Computed values

Within r2SCAN+rVV10, amorphous Te$_{0.71}$Se$_{0.18}$Ge$_{0.11}$ (remark: a learned potential made the glass; its conductivities tend to be high) is found to have a glass-limit thermal conductivity at 300 K from Cahill's formula of 0.23 W/(m K), a Cahill minimum lattice thermal conductivity κ$_{min}$ at high temperature of 0.24 W/(m K), a longitudinal sound velocity v$_l$ of 2.16 km/s and a transverse sound speed c$_T$ of 1.18 km/s. amorphous Bi$_{0.61}$Ta$_{0.39}$O$_{1.89}$ was studied in r2SCAN+rVV10 (remark: a learned potential made the glass), where its glass-limit thermal conductivity at 300 K from Cahill's formula equals 0.56 W/(m K), its Cahill minimum lattice thermal conductivity κ$_{min}$ at high temperature equals 0.58 W/(m K), its longitudinal sound velocity v$_l$ equals 3.21 km/s and its transverse sound speed c$_T$ equals 1.68 km/s. amorphous Se$_{0.85}$Sn$_{0.15}$ was studied in r2SCAN+rVV10 (remark: a learned potential made the glass; its conductivities tend to be high), where its glass-limit thermal conductivity at 300 K from Cahill's formula equals 0.23 W/(m K), its Cahill minimum lattice thermal conductivity κ$_{min}$ at high temperature equals 0.23 W/(m K), its longitudinal sound velocity v$_l$ equals 2.00 km/s and its transverse sound speed c$_T$ equals 1.06 km/s. Within r2SCAN+rVV10, amorphous Zr$_{0.48}$Ti$_{0.21}$Ga$_{0.16}$Al$_{0.15}$O$_{1.85}$ (remark: a learned potential made the glass) is found to have a glass-limit thermal conductivity at 300 K from Cahill's formula of 1.2 W/(m K), a Cahill minimum lattice thermal conductivity κ$_{min}$ at high temperature of 1.4 W/(m K), a longitudinal sound velocity v$_l$ of 6.17 km/s and a transverse sound speed c$_T$ of 3.32 km/s.